DFT results

compound & method & remark & result \\
\hline
cubic MgTe$_2$(100)/tetragonal BaS$_3$(001) heterojunction & r2SCAN+rVV10 with HSE06 band edges & - & valence offset (film less substrate) 1.07 eV; conduction offset (film less substrate) 0.358 eV \\
Fm-3m ZrC(100) on Fm-3m HoN(100), fit 2 & r2SCAN+rVV10 with HSE06 band edges & this method failed a lab check: a barrier's change between two metals on one substrate; 4f levels left out & electron barrier 0.293 eV; hole barrier 0.536 eV \\
fergusonite NdNbO$_4$(22$\bar{1}$)/wurtz-stannite Cu$_2$CdSiSe$_4$(010) heterojunction & r2SCAN+rVV10 with HSE06 band edges & 4f levels left out & valence offset (film less substrate) -2.27 eV; conduction offset (film less substrate) 1.34 eV \\
junction between Cd$_{0.125}$Zn$_{0.875}$O and ZnO, (10$\bar{1}$0) orientation, at the in-plane lattice constant of GaN & HSE06 + SOC & this method failed a lab check: barrier for holes & hole barrier from the first layer into the second 0.0567 eV \\